Task: estimate the transition-state theory on RPBE with PBEsol's prefactor result for a single Nb adatom on the Ru(10-10) surface (remark: the same calculation in r2SCAN+rVV10 missed its lab check on barriers; the program warned about an electronic state; the slab's magnetism may be an artefact).
Answer: single-path hopping rate in the second most favorable direction at 25 °C 1.4e-06 s⁻¹, single-path hopping rate in the second most favorable direction at 100 °C 0.0060 s⁻¹, single-path hopping rate in the second most favorable direction at 250 °C 82 s⁻¹ and single-path hopping rate in the second most favorable direction at 400 °C 16000 s⁻¹